Computed values

Within r²SCAN, TaCoCu4 [No. 216] is found to have a bulk modulus K of 206 GPa.
Within PET-OMat-S (machine-learned potential), Cd3HgZn4Se8 [No. 160] is found to have a bulk modulus K of 48 GPa.
Within r2SCAN+D3(BJ), hafnium disulfide [No. 164] (in the unit cell of HfSe2) is found to have a bulk modulus K of 17 GPa. In experiments on unstrained HfS2 (P-3m1), the bulk modulus is 31.9 GPa.
Within GGA-PBEsol, Rh6Pt [No. 12] is found to have a bulk modulus K of 296 GPa.
AgPd4Sn [F-43m] (on the lattice of AgCu4Sn) was studied in GGA-PBEsol, where its bulk modulus K equals 353 GPa.
Within GGA-PBEsol, Au6NiBi [No. 123] is found to have a bulk modulus K of 143 GPa.
PtAuBi2 [No. 164] was studied in PET-OMat-S (machine-learned potential), where its bulk modulus K equals 80 GPa.
Within MACE-MPA-0 (machine-learned potential), VNiGe [No. 129] is found to have a bulk modulus K of 162 GPa.